According to r2SCAN-D4//PBE0-D3(BJ), the gas-phase reaction MoCl5(NH3) → MoCl5 + NH3 (remark: this method missed its lab check) has a BDE at 298 K of 100.5 kJ mol⁻¹. According to TASK on r2SCAN geometries, InAs:S (F-43m, [S] = 1.1×10²¹ cm⁻³, 6.25% of the As sublattice) (periodic impurity array (q = 0), undoped r2SCAN+rVV10 latt. params., w/o SOC) (remark: the same calculation in HSE06 missed its lab check; the sampled k-points may miss some valleys) has a shift of the absorption edge to higher energy in the dopant-free host with the same number of extra electrons in jellium of 1.499 eV, an optical effective mass m*_opt of the dopant-free host with as many extra electrons and a uniform neutralizing background of 0.272 m0 and a Drude plasma frequency of the pristine host with the same electron concentration and a uniform compensating background of 2.38 eV. At the hybrid DFT (HSE06) level, an O vacancy holding one H (charge 0; as H on metal; the missing O was bonded to 3 Ga; nearest metals Ga at 1.7 Å, Ga at 2.0 Å, Ga at 2.2 Å, Ga at 3.0 Å and Ga at 3.4 Å) in amorphous form of Ga2O3 (remark: not checked against measurements; a learned potential made the glass) shows an energy relative to the average of the two neighboring charge states (positive if this form is never stable) of 1.41 eV. At the DD-PBE0 on r2SCAN geometries level, interstitial Co in a-SiCN:H with 39 at.% H (Fermi level at the middle of the band gap) (remark: not checked against measurements; the glass is a bond-switching model) shows a lowest-energy charge state of 1 e.